Sn<sub>4</sub>GeSe<sub>5</sub> (I4, no. 79), (110) facet, 13.1 Å slab by LDA => VBM depth below vacuum 4.53 eV
Zr<sub>2</sub>Co<sub>2</sub>Au (P4/mbm, no. 127), (101) facet, 10.3 Å slab by PBEsol => E<sub>surf</sub> 2.04 J/m²